| compound | case | functional | remark | ¹⁷O C_Q [MHz] | quadrupolar asymmetry |
|---|---|---|---|---|---|
| InGaZnO4 (amorphous, quench rate = 270 K/ps) | O atom (of a hydroxyl; neighbours In at 2.15 Å (which has 6 O), In at 2.23 Å (5 O); H at 0.963 Å; 0.96 Å from the defect) at interstitial H (charge -1; as a hydroxyl; nearest metals In at 2.7 Å, In at 2.8 Å, Ga at 3.2 Å, In at 3.5 Å and Zn at 3.5 Å) | HSE06 on r2SCAN geometries | such values missed their lab check; a learned potential made the glass; it may ionize in a larger cell; metals trap two of the electrons, and in HSE06 such forms are almost never as stable as charge +1 | -7.36 | 0.67 |